With r2SCAN+rVV10, we obtain for H2 adsorbed on the fluorinated wurtzite ZnO(10-10) surface with a surface F density of 11.9 nm⁻² (non-dissociative adsorption, θ = 0.75 nm⁻²) (remark: the surface is metastable, as it has a lower form) a shortest non-bonded adsorbate H to surface Zn distance of 3.03 Å and a largest change in H-H bond length on adsorption of 0.004 Å.